First-principles data

According to r2SCAN meta-GGA, As₃BaSr₅ in Fmmm has a density ρ of 4.35 g cm⁻³, a formation energy ΔEcp relative to the most competing phases of 83 meV per atom, a cohesive energy of the solid of 3.23 eV/atom and a DOS at the Fermi level of 0.29 per eV per atom.